First-principles data

[r²SCAN+SOC] Sn3GeSi10 (Cm), neutral antisite Ge on the Si sublattice (site 2 of 10), 42-site supercell: density of states within about 0.4 eV of the Fermi level = 0.083 states/eV per atom
[PBEsol] Y3Pd2 (R-3), Zr substituting for Y (10-fold site), 1 in 18: density of states within about 0.4 eV of the Fermi level = 1.020 states/eV per atom